Computed values

r2SCAN on HSE06 geometries run on α-Al2O3 (R-3c), F on O's site next to Y on Al's site, charge 0, spin 1/2, about C1 symmetry, nucleus: Al with 6 O at 1.85 to 1.98 Å, 5.41 Å from the atom with the most spin (remark: this charge is never the stable one; the isotropic part lacks core polarization) finished: isotropic ²⁷Al HFCC = 24.6 MHz, b(²⁷Al) = (A∥ − A_iso)/2 = 1.18 MHz
PBEsol on HSE06 geometries run on wurtzite AlN (P63mc), Hf on Al's site next to Li on Al's site, charge 0, spin 1/2, about C1 symmetry, nucleus: Al with 4 N at 1.87 to 1.89 Å, 1.89 Å from the atom with the most spin, the higher in isotropic coupling's size of 2 such (remark: the isotropic part lacks core polarization) finished: isotropic ²⁷Al HFCC = -23.0 MHz, b(²⁷Al) = (A∥ − A_iso)/2 = 0.85 MHz